formula & theory & remark & E$_a$ from the adsorbed reactant [eV] \\
\hline
reaction Mo(CH2CCH2)Cp(CO)2* → MoCp(CO)2* + CH2CCH2* on Mo(111) & RPBE//rev-vdW-DF2 & - & 0.62 \\
OH* → H* + O* on Ru(0001) & optB88-vdW//rev-vdW-DF2 & the same calculation in rev-vdW-DF2 missed its lab check & 0.94 \\